First-principles data

formula & case & theory & remark & result \\
\hline
reaction Ni(cyclo[C(CHCH3)CHCHCHCH])* → Ni* + cyclo[C(CHCH3)CHCHCHCH]* on Al/Ni-terminated NiAl(110) precovered with 2.1 I per nm² & simulation cell of 0.94 nm² in the surface plane & harmonic transition-state theory on RPBE//rev-vdW-DF2 & only an estimate, as no saddle converged & base-10 logarithm of the forward reaction rate constant in s⁻¹ at 200 °C -8.9; base-10 logarithm of the forward reaction rate constant in s⁻¹ at 300 °C -5.1; base-10 logarithm of the forward reaction rate constant in s⁻¹ at 400 °C -2.5; log10 k$_{b}$ (s⁻¹ per site, unit coverages) at 300 °C 3.7 \\
reaction Al(CH3)* → Al* + CH3* on Al-terminated Al3Ta(110) & - & harmonic transition-state theory on optB88-vdW//rev-vdW-DF2 & the same calculation in rev-vdW-DF2 missed its lab check on barriers & base-10 logarithm of the forward reaction rate constant in s⁻¹ at 200 °C 6.0; base-10 logarithm of the forward reaction rate constant in s⁻¹ at 300 °C 7.0; base-10 logarithm of the forward reaction rate constant in s⁻¹ at 400 °C 7.7; log10 k$_{b}$ (s⁻¹ per site, unit coverages) at 300 °C 6.2 \\
the reaction BCl3* → BCl2* + Cl* on Mo(111) & - & harmonic transition-state theory on RPBE//rev-vdW-DF2 & - & base-10 logarithm of the forward reaction rate constant in s⁻¹ at 200 °C 12.5; base-10 logarithm of the forward reaction rate constant in s⁻¹ at 300 °C 12.6; base-10 logarithm of the forward reaction rate constant in s⁻¹ at 400 °C 12.6; log10 k$_{b}$ (s⁻¹ per site, unit coverages) at 300 °C 7.8; log10 of the fraction of gas-phase collisions with the surface that lead to reaction at 300 °C 0.0 \\
CCHCHCHCHC* → 2 CHCHC* on Ru(10$\bar{1}$5) & - & harmonic transition-state theory on optB88-vdW//rev-vdW-DF2 & the same calculation in rev-vdW-DF2 missed its lab check on barriers & base-10 logarithm of the forward reaction rate constant in s⁻¹ at 200 °C 5.5; base-10 logarithm of the forward reaction rate constant in s⁻¹ at 300 °C 6.8; base-10 logarithm of the forward reaction rate constant in s⁻¹ at 400 °C 7.7; log10 k$_{b}$ (s⁻¹ per site, unit coverages) at 300 °C 5.0 \\
elementary step CH$_{2}$CH* + * → C$_{2}$H$_{2}$* + H* on Ni(111) & - & harmonic transition-state theory on rev-vdW-DF2 & this method missed its lab check on barriers & base-10 logarithm of the forward reaction rate constant in s⁻¹ at 200 °C 11.0; base-10 logarithm of the forward reaction rate constant in s⁻¹ at 300 °C 11.3; base-10 logarithm of the forward reaction rate constant in s⁻¹ at 400 °C 11.5; log10 k$_{b}$ (s⁻¹ per site, unit coverages) at 300 °C 4.7 \\
Al–F scission on Al/Rh-terminated RhAl(110) (*Al(CH$_{3}$CH(CH$_{2}$)CH$_{3}$)F → *Al(CH$_{3}$CH(CH$_{2}$)CH$_{3}$) + *F) & - & harmonic transition-state theory on r2SCAN+rVV10//rev-vdW-DF2 & the same calculation in rev-vdW-DF2 missed its lab check on barriers & base-10 logarithm of the forward reaction rate constant in s⁻¹ at 200 °C 4.0; base-10 logarithm of the forward reaction rate constant in s⁻¹ at 300 °C 5.6; base-10 logarithm of the forward reaction rate constant in s⁻¹ at 400 °C 6.7; log10 k$_{b}$ (s⁻¹ per site, unit coverages) at 300 °C 10.8 \\
the reaction CH2CHCHCH* → CH2CHCHC* + H* on Rh(111) & - & harmonic transition-state theory on RPBE//rev-vdW-DF2 & - & base-10 logarithm of the forward reaction rate constant in s⁻¹ at 200 °C 9.6; base-10 logarithm of the forward reaction rate constant in s⁻¹ at 300 °C 10.3; base-10 logarithm of the forward reaction rate constant in s⁻¹ at 400 °C 10.7; log10 k$_{b}$ (s⁻¹ per site, unit coverages) at 300 °C 8.2 \\
the reaction Ir(Me-amd)(CO)* → Ir(CO)* + Me-amd* on Ir(111) & Me-amd: N,N'-dimethylacetamidinate & harmonic transition-state theory on r2SCAN+rVV10//rev-vdW-DF2 & the same calculation in rev-vdW-DF2 missed its lab check on barriers & base-10 logarithm of the forward reaction rate constant in s⁻¹ at 200 °C 10.5; base-10 logarithm of the forward reaction rate constant in s⁻¹ at 300 °C 11.1; base-10 logarithm of the forward reaction rate constant in s⁻¹ at 400 °C 11.4; log10 k$_{b}$ (s⁻¹ per site, unit coverages) at 300 °C 12.0 \\
SiH$_{3}$OCH$_{3}$* → SiH$_{2}$OCH$_{3}$* + H* on the Si-terminated NbSi$_{2}$(10$\bar{1}$2) surface & - & harmonic transition-state theory on optB88-vdW//rev-vdW-DF2 & the same calculation in rev-vdW-DF2 missed its lab check on barriers & base-10 logarithm of the forward reaction rate constant in s⁻¹ at 200 °C 13.0; base-10 logarithm of the forward reaction rate constant in s⁻¹ at 300 °C 13.1; base-10 logarithm of the forward reaction rate constant in s⁻¹ at 400 °C 13.1; log10 of the fraction of gas-phase collisions with the surface that lead to reaction at 300 °C 0.0 \\
elementary step CH$_{2}$C(CH)CH* → CH$_{2}$CCH* + CH* on the Ru/Si-terminated (110) surface of RuSi in the CsCl structure type & - & harmonic transition-state theory on r2SCAN+rVV10//rev-vdW-DF2 & the same calculation in rev-vdW-DF2 missed its lab check on barriers & base-10 logarithm of the forward reaction rate constant in s⁻¹ at 200 °C 1.1; base-10 logarithm of the forward reaction rate constant in s⁻¹ at 300 °C 3.2; base-10 logarithm of the forward reaction rate constant in s⁻¹ at 400 °C 4.7; log10 k$_{b}$ (s⁻¹ per site, unit coverages) at 300 °C 5.5 \\
step in which adsorbed C$_{2}$H$_{5}$ and adsorbed O react to give adsorbed CH$_{3}$CH and adsorbed OH on W(110) & - & harmonic transition-state theory on optB88-vdW//rev-vdW-DF2 & the same calculation in rev-vdW-DF2 missed its lab check on barriers & log10 of the forward rate constant in s⁻¹ at 200 °C, per site at unit coverages -0.9; log10 of the forward rate constant in s⁻¹ at 300 °C, per site at unit coverages 1.6; log10 of the forward rate constant in s⁻¹ at 400 °C, per site at unit coverages 3.3; log10 k$_{b}$ (s⁻¹ per site, unit coverages) at 300 °C 8.5 \\
conversion of Ta(NH$_{3}$)F* to Ta(NH$_{2}$)(HF)* on N-terminated ε-TaN(10$\bar{1}$1) & - & harmonic transition-state theory on rev-vdW-DF2 & this method missed its lab check on barriers & base-10 logarithm of the forward reaction rate constant in s⁻¹ at 200 °C -7.2; base-10 logarithm of the forward reaction rate constant in s⁻¹ at 300 °C -3.5; base-10 logarithm of the forward reaction rate constant in s⁻¹ at 400 °C -0.8; log10 of the reverse rate constant in s⁻¹ at 300 °C 9.3 \\
the reaction Al(N(CH3)2)3I* → Al(N(CH3)2)3* + I* on Al-terminated Al3Ti(110) & - & harmonic transition-state theory on RPBE//rev-vdW-DF2 & - & base-10 logarithm of the forward reaction rate constant in s⁻¹ at 200 °C 9.4; base-10 logarithm of the forward reaction rate constant in s⁻¹ at 300 °C 10.1; base-10 logarithm of the forward reaction rate constant in s⁻¹ at 400 °C 10.7; log10 k$_{b}$ (s⁻¹ per site, unit coverages) at 300 °C 2.7 \\
the reaction Cu(acac)* → Cu(CH3C(O)CHC(CH2)O)* + H* on Al-terminated θ-CuAl2(001) & acac: acetylacetonate & harmonic transition-state theory on RPBE//rev-vdW-DF2 & the surface itself rearranges & base-10 logarithm of the forward reaction rate constant in s⁻¹ at 200 °C 1.4; base-10 logarithm of the forward reaction rate constant in s⁻¹ at 300 °C 3.6; base-10 logarithm of the forward reaction rate constant in s⁻¹ at 400 °C 5.1; log10 k$_{b}$ (s⁻¹ per site, unit coverages) at 300 °C 4.7 \\
CH$_{3}$CC* → CH$_{2}$CC* + H* on the Al-terminated RuAl(100) surface & - & harmonic transition-state theory on rev-vdW-DF2 & this method missed its lab check on barriers & base-10 logarithm of the forward reaction rate constant in s⁻¹ at 200 °C -2.8; base-10 logarithm of the forward reaction rate constant in s⁻¹ at 300 °C -0.2; base-10 logarithm of the forward reaction rate constant in s⁻¹ at 400 °C 1.6; log10 k$_{b}$ (s⁻¹ per site, unit coverages) at 300 °C 2.0 \\
CH$_{2}$C(CH$_{2}$)NCHC* dissociation to CH$_{2}$C(CH$_{2}$)N* + CHC* on NiSi$_{2}$(111)-Si & - & harmonic transition-state theory on r2SCAN+rVV10//rev-vdW-DF2 & the same calculation in rev-vdW-DF2 missed its lab check on barriers & base-10 logarithm of the forward reaction rate constant in s⁻¹ at 200 °C -0.7; base-10 logarithm of the forward reaction rate constant in s⁻¹ at 300 °C 1.9; base-10 logarithm of the forward reaction rate constant in s⁻¹ at 400 °C 3.8; log10 k$_{b}$ (s⁻¹ per site, unit coverages) at 300 °C 4.6 \\
C$_{2}$H$_{5}$* dissociation to CH$_{3}$* + CH$_{2}$* on CoSi$_{2}$(111)-Si & - & harmonic transition-state theory on optB88-vdW//rev-vdW-DF2 & the same calculation in rev-vdW-DF2 missed its lab check on barriers & base-10 logarithm of the forward reaction rate constant in s⁻¹ at 200 °C -6.0; base-10 logarithm of the forward reaction rate constant in s⁻¹ at 300 °C -2.8; base-10 logarithm of the forward reaction rate constant in s⁻¹ at 400 °C -0.5; log10 k$_{b}$ (s⁻¹ per site, unit coverages) at 300 °C -1.5 \\
elementary step SiHN(CH$_{3}$)$_{2}$* + * → N(CH$_{3}$)$_{2}$* + SiH* on tetragonal MoSi$_{2}$(112) with Si termination & - & harmonic transition-state theory on optB88-vdW//rev-vdW-DF2 & the same calculation in rev-vdW-DF2 missed its lab check on barriers; the surface itself rearranges & base-10 logarithm of the forward reaction rate constant in s⁻¹ at 200 °C 12.5; base-10 logarithm of the forward reaction rate constant in s⁻¹ at 300 °C 12.6; base-10 logarithm of the forward reaction rate constant in s⁻¹ at 400 °C 12.7; log10 k$_{b}$ (s⁻¹ per site, unit coverages) at 300 °C 10.9 \\
NH_ads → H_ads + N_ads on CoSi(100), Co/Si-terminated & - & harmonic transition-state theory on RPBE//rev-vdW-DF2 & - & base-10 logarithm of the forward reaction rate constant in s⁻¹ at 200 °C -1.1; base-10 logarithm of the forward reaction rate constant in s⁻¹ at 300 °C 1.4; base-10 logarithm of the forward reaction rate constant in s⁻¹ at 400 °C 3.2; log10 k$_{b}$ (s⁻¹ per site, unit coverages) at 300 °C 6.2 \\
the reaction SiBr4* → SiBr3* + Br* on Si-terminated tetragonal WSi2(112) & - & harmonic transition-state theory on RPBE//rev-vdW-DF2 & the reactant is unbound in this method, so this means little & base-10 logarithm of the forward reaction rate constant in s⁻¹ at 200 °C 9.2; base-10 logarithm of the forward reaction rate constant in s⁻¹ at 300 °C 9.9; base-10 logarithm of the forward reaction rate constant in s⁻¹ at 400 °C 10.4 \\
splitting of surface-bound SiClF into adsorbed SiCl and one fluorine adatom on the silicon-terminated (111) face of C54-structure TiSi$_{2}$ precovered with 17.6 extra silicon atoms per square nanometer & simulation cell of 1.36 nm² in the surface plane & harmonic transition-state theory on rev-vdW-DF2 & this method missed its lab check on clean surfaces' barriers; the surface itself rearranges; the layer rearranges into a lower form than its reference; the layer has a lower arrangement that the search missed; the search may have missed a lower arrangement of the layer & base-10 logarithm of the forward reaction rate constant in s⁻¹ at 200 °C 1.8; base-10 logarithm of the forward reaction rate constant in s⁻¹ at 300 °C 3.7; base-10 logarithm of the forward reaction rate constant in s⁻¹ at 400 °C 5.1 \\
Ti(HCl)(NH)Cl$_{2}$(a) → Ti(NH)Cl$_{2}$(a) + HCl(a), TiN(100), N/Ti termination & - & harmonic transition-state theory on RPBE//rev-vdW-DF2 & freeing the products takes more than this barrier; a reactant or product has no intact minimum & base-10 logarithm of the forward reaction rate constant in s⁻¹ at 200 °C 13.0; base-10 logarithm of the forward reaction rate constant in s⁻¹ at 300 °C 13.1; base-10 logarithm of the forward reaction rate constant in s⁻¹ at 400 °C 13.1 \\
elementary step CH$_{3}$NH$_{2}$* → CH$_{3}$NH* + H* on β-Mo$_{2}$N(001) (Mo/N termination) & - & harmonic transition-state theory on optB88-vdW//rev-vdW-DF2 & the same calculation in rev-vdW-DF2 missed its lab check on barriers & base-10 logarithm of the forward reaction rate constant in s⁻¹ at 200 °C 3.7; base-10 logarithm of the forward reaction rate constant in s⁻¹ at 300 °C 5.3; base-10 logarithm of the forward reaction rate constant in s⁻¹ at 400 °C 6.5; log10 k$_{b}$ (s⁻¹ per site, unit coverages) at 300 °C 2.5; log10 of the fraction of gas-phase collisions with the surface that lead to reaction at 300 °C 0.0 \\
the reaction CH3N(C)CHC* → CH3NC* + CHC* on Al/Co-terminated CoAl(110) & - & harmonic transition-state theory on r2SCAN+rVV10//rev-vdW-DF2 & the same calculation in rev-vdW-DF2 missed its lab check on barriers; the energy of spin polarization is rev-vdW-DF2's; the program warned about an electronic state; a much lower path may exist; the slab's lower magnetic state isn't used & base-10 logarithm of the forward reaction rate constant in s⁻¹ at 200 °C -0.5; base-10 logarithm of the forward reaction rate constant in s⁻¹ at 300 °C 1.9; base-10 logarithm of the forward reaction rate constant in s⁻¹ at 400 °C 3.6 \\
H transfer from adsorbed cyclo[CH$_{2}$CH$_{2}$CH$_{2}$CH$_{2}$CH] to the Si-terminated PtSi(011) surface (indexed with b < a < c) to form adsorbed cyclo[CH$_{2}$CH$_{2}$CH$_{2}$CHCH] & - & harmonic transition-state theory on optB88-vdW//rev-vdW-DF2 & the same calculation in rev-vdW-DF2 missed its lab check on barriers & base-10 logarithm of the forward reaction rate constant in s⁻¹ at 200 °C 1.3; base-10 logarithm of the forward reaction rate constant in s⁻¹ at 300 °C 3.3; base-10 logarithm of the forward reaction rate constant in s⁻¹ at 400 °C 4.8; log10 k$_{b}$ (s⁻¹ per site, unit coverages) at 300 °C 1.4 \\
splitting of surface-bound Ir(CH$_{3}$NC(CH$_{3}$)NCH$_{2}$)(CO)$_{2}$ into Ir(CO)$_{2}$ and CH$_{3}$NC(CH$_{3}$)NCH$_{2}$ adsorbates on the aluminum/iridium-terminated (110) face of IrAl & - & harmonic transition-state theory on RPBE//rev-vdW-DF2 & - & base-10 logarithm of the forward reaction rate constant in s⁻¹ at 200 °C 5.3; base-10 logarithm of the forward reaction rate constant in s⁻¹ at 300 °C 6.5; base-10 logarithm of the forward reaction rate constant in s⁻¹ at 400 °C 7.4; log10 k$_{b}$ (s⁻¹ per site, unit coverages) at 300 °C -0.8 \\
reaction Al(CH3CH(CH2)CH3)(N(CH3)2)* → Al(CH3CH(CH2)CH3)* + N(CH3)2* on Al/Sc-terminated Al3Sc(111) & - & harmonic transition-state theory on rev-vdW-DF2 & this method missed its lab check on barriers & base-10 logarithm of the forward reaction rate constant in s⁻¹ at 200 °C 5.8; base-10 logarithm of the forward reaction rate constant in s⁻¹ at 300 °C 7.1; base-10 logarithm of the forward reaction rate constant in s⁻¹ at 400 °C 8.0; log10 k$_{b}$ (s⁻¹ per site, unit coverages) at 300 °C 10.1 \\